Crystal & System & Functional & Remark & log10(uptake rate on bare Ge / uptake rate on SiO$_{2}$) at 400 °C (lower bound) & log10(uptake rate on bare Ge / uptake rate on SiO$_{2}$) at 500 °C (lower bound) & log10(uptake rate on bare Ge / uptake rate on SiO$_{2}$) at 600 °C (lower bound) & Upper limit of the log10 uptake rate ratio, bare Ge vs. SiO$_{2}$, at 400 °C & Upper limit of the log10 uptake rate ratio, bare Ge vs. SiO$_{2}$, at 500 °C & Upper limit of the log10 uptake rate ratio, bare Ge vs. SiO$_{2}$, at 600 °C \\
\hline
clean Ge(100)-p(2×2) with buckled dimers vs. amorphous SiO$_{2}$ with 4.1 OH/nm² & initial uptake of GeH4 with no inhibitor, precursor at 10 Pa & transition-state theory on rev-vdW-DF2//r2SCAN+rVV10 (no better than guessing on published processes) & this method missed its lab check on sticking probabilities; first steps on ideal surfaces, not a film's selectivity; one patch of a glass that a learned potential made; the limits are for a further step that takes 1 s or no time; the reference surface relaxed to a lower form; the slab has a lower form; this approach missed its lab check on selectivity; uptake on bare Ge may be too low & 6.1 & 3.8 & 2.0 & 8.2 & 7.2 & 6.5 \\